Relaxed structures from a DFT study of MoOCl3 adsorbed on Mo(110) precovered with 10.7 H per nm²

They can include metastable forms and reference structures, such as a clean host or a free molecule. Learned potentials proposed many of the starting structures, and made any amorphous part.

A slab (Cl3H12Mo65O), relaxed in rev-vdW-DF2 with the first 32 atoms held:
81
Lattice="10.9074 0 0 -3.6358 10.2836 0 0 0 22.5" pbc="T T F"
Mo 0 0 6
Mo 2.727 0 6
Mo 5.454 0 6
Mo 8.181 0 6
Mo -0.909 2.571 6
Mo 1.818 2.571 6
Mo 4.545 2.571 6
Mo 7.272 2.571 6
Mo -1.818 5.142 6
Mo 0.909 5.142 6
Mo 3.636 5.142 6
Mo 6.363 5.142 6
Mo -2.727 7.713 6
Mo 0 7.713 6
Mo 2.727 7.713 6
Mo 5.454 7.713 6
Mo 0.909 1.285 8.226
Mo 3.636 1.285 8.226
Mo 6.363 1.285 8.226
Mo 9.089 1.285 8.226
Mo 0 3.856 8.226
Mo 2.727 3.856 8.226
Mo 5.454 3.856 8.226
Mo 8.181 3.856 8.226
Mo -0.909 6.427 8.226
Mo 1.818 6.427 8.226
Mo 4.545 6.427 8.226
Mo 7.272 6.427 8.226
Mo -1.818 8.998 8.226
Mo 0.909 8.998 8.226
Mo 3.636 8.998 8.226
Mo 6.363 8.998 8.226
Mo 2.743 0.006 10.443
Mo 1.821 2.564 10.443
Mo 4.562 2.563 10.446
Mo 0.924 5.128 10.447
Mo 3.64 5.143 10.444
Mo -0.906 2.567 10.465
Mo 7.274 2.56 10.471
Mo 6.369 5.133 10.457
Mo 9.077 5.117 10.454
Mo -2.708 7.68 10.473
Mo 0.021 7.725 10.482
Mo 2.726 7.719 10.475
Mo 5.482 7.695 10.476
Mo -3.625 10.276 10.46
Mo 1.825 10.279 10.479
Mo 4.544 10.282 10.454
Mo 3.672 1.249 12.63
Mo 0.961 1.273 12.645
Mo 2.785 3.794 12.616
Mo 5.483 3.806 12.625
Mo 8.23 3.857 12.638
Mo -0.828 6.361 12.602
Mo 4.578 6.373 12.638
Mo 6.413 1.25 12.676
Mo 9.116 1.223 12.663
Mo 0.067 3.819 12.662
Mo 1.884 6.34 12.67
Mo -1.832 8.966 12.657
Mo 0.915 8.955 12.744
Mo 3.698 8.979 12.658
Mo 6.364 9.007 12.658
Mo 7.296 6.395 12.773
H 2.222 0.376 13.734
H 4.979 0.415 13.723
H 1.35 2.915 13.742
H 4.047 2.9 13.719
H 6.769 2.914 13.715
H 9.519 2.897 13.69
H 3.183 5.461 13.729
H 2.323 7.998 13.665
H 7.656 0.376 13.808
H 10.425 0.423 13.771
H 5.705 5.426 13.766
H 4.932 8.042 13.752
O 7.651 8.177 14.059
Cl 0.397 5.598 14.742
Mo -1.449 7.388 14.672
Cl 7.958 5.476 15.1
Cl 0.26 8.859 15.389

A slab (Cl3H12Mo65O), relaxed in rev-vdW-DF2 with the first 32 atoms held:
81
Lattice="10.9074 0 0 -3.6358 10.2836 0 0 0 22.5" pbc="T T F"
Mo 0 0 6
Mo 2.727 0 6
Mo 5.454 0 6
Mo 8.181 0 6
Mo -0.909 2.571 6
Mo 1.818 2.571 6
Mo 4.545 2.571 6
Mo 7.272 2.571 6
Mo -1.818 5.142 6
Mo 0.909 5.142 6
Mo 3.636 5.142 6
Mo 6.363 5.142 6
Mo -2.727 7.713 6
Mo 0 7.713 6
Mo 2.727 7.713 6
Mo 5.454 7.713 6
Mo 0.909 1.285 8.226
Mo 3.636 1.285 8.226
Mo 6.363 1.285 8.226
Mo 9.089 1.285 8.226
Mo 0 3.856 8.226
Mo 2.727 3.856 8.226
Mo 5.454 3.856 8.226
Mo 8.181 3.856 8.226
Mo -0.909 6.427 8.226
Mo 1.818 6.427 8.226
Mo 4.545 6.427 8.226
Mo 7.272 6.427 8.226
Mo -1.818 8.998 8.226
Mo 0.909 8.998 8.226
Mo 3.636 8.998 8.226
Mo 6.363 8.998 8.226
Mo -0.867 2.619 10.422
Mo 6.386 5.126 10.445
Mo 0.006 0.017 10.469
Mo 2.728 -0.001 10.469
Mo 1.822 2.57 10.486
Mo 4.564 2.555 10.464
Mo 7.274 2.561 10.464
Mo -1.808 5.132 10.46
Mo 3.642 5.135 10.465
Mo 0.931 5.152 10.461
Mo -2.728 7.716 10.454
Mo 0.009 7.709 10.454
Mo 2.723 7.706 10.455
Mo 5.447 7.711 10.461
Mo 1.833 10.271 10.479
Mo 4.542 10.254 10.451
Mo 9.12 1.323 12.517
Mo 3.681 1.251 12.64
Mo 5.491 3.806 12.64
Mo 4.569 6.34 12.589
Mo -0.851 6.419 12.621
Mo 7.3 6.39 12.644
Mo -1.806 8.94 12.644
Mo 0.923 1.186 12.73
Mo 0.027 3.801 12.686
Mo 2.758 3.81 12.674
Mo 8.21 3.879 12.695
Mo 1.875 6.39 12.662
Mo 0.965 8.934 12.653
Mo 6.376 8.902 12.684
Mo 3.682 8.978 12.695
Mo 6.391 1.235 12.762
H 2.337 0.285 13.659
H 4.862 0.294 13.737
H 1.358 2.926 13.719
H 6.766 2.982 13.732
H 0.432 5.508 13.71
H 5.857 5.48 13.714
H 8.612 5.612 13.742
H -0.521 8.056 13.737
H 4.045 2.923 13.759
H 3.134 5.494 13.763
H 2.206 8.044 13.781
H 7.665 8.016 13.768
O 4.98 8.8 14.281
Mo 9.154 0.377 14.638
Cl 9.467 3.284 14.791
Cl 6.921 0.835 15.359
Cl 0.428 0.698 15.462

A slab (Cl3H12Mo65O), relaxed in rev-vdW-DF2 with the first 32 atoms held:
81
Lattice="10.9074 0 0 -3.6358 10.2836 0 0 0 22.5" pbc="T T F"
Mo 0 0 6
Mo 2.727 0 6
Mo 5.454 0 6
Mo 8.181 0 6
Mo -0.909 2.571 6
Mo 1.818 2.571 6
Mo 4.545 2.571 6
Mo 7.272 2.571 6
Mo -1.818 5.142 6
Mo 0.909 5.142 6
Mo 3.636 5.142 6
Mo 6.363 5.142 6
Mo -2.727 7.713 6
Mo 0 7.713 6
Mo 2.727 7.713 6
Mo 5.454 7.713 6
Mo 0.909 1.285 8.226
Mo 3.636 1.285 8.226
Mo 6.363 1.285 8.226
Mo 9.089 1.285 8.226
Mo 0 3.856 8.226
Mo 2.727 3.856 8.226
Mo 5.454 3.856 8.226
Mo 8.181 3.856 8.226
Mo -0.909 6.427 8.226
Mo 1.818 6.427 8.226
Mo 4.545 6.427 8.226
Mo 7.272 6.427 8.226
Mo -1.818 8.998 8.226
Mo 0.909 8.998 8.226
Mo 3.636 8.998 8.226
Mo 6.363 8.998 8.226
Mo -0.867 2.619 10.422
Mo 6.386 5.126 10.445
Mo 0.006 0.018 10.469
Mo 2.728 -0.001 10.469
Mo 1.822 2.57 10.486
Mo 4.563 2.555 10.464
Mo 7.274 2.561 10.463
Mo -1.808 5.132 10.46
Mo 3.642 5.135 10.464
Mo 0.931 5.152 10.461
Mo -2.729 7.716 10.454
Mo 0.009 7.709 10.454
Mo 2.723 7.706 10.455
Mo 5.447 7.711 10.461
Mo 1.833 10.27 10.479
Mo 4.542 10.254 10.451
Mo 9.12 1.323 12.516
Mo 3.681 1.252 12.64
Mo 5.491 3.806 12.64
Mo 4.568 6.34 12.589
Mo -0.852 6.419 12.621
Mo 7.3 6.391 12.643
Mo -1.806 8.941 12.643
Mo 0.922 1.187 12.73
Mo 0.027 3.801 12.686
Mo 2.758 3.811 12.674
Mo 8.21 3.879 12.695
Mo 1.875 6.391 12.662
Mo 0.965 8.934 12.653
Mo 6.376 8.903 12.684
Mo 3.683 8.977 12.695
Mo 6.391 1.236 12.762
H 2.337 0.286 13.659
H 4.862 0.294 13.737
H 1.358 2.926 13.719
H 6.766 2.983 13.732
H 0.432 5.508 13.709
H 5.857 5.48 13.713
H 8.611 5.613 13.742
H -0.521 8.057 13.736
H 4.044 2.923 13.759
H 3.134 5.494 13.763
H 2.206 8.045 13.782
H 7.666 8.017 13.767
O 4.98 8.803 14.282
Mo 9.154 0.38 14.638
Cl 9.468 3.29 14.793
Cl 6.921 0.838 15.358
Cl 0.427 0.701 15.463
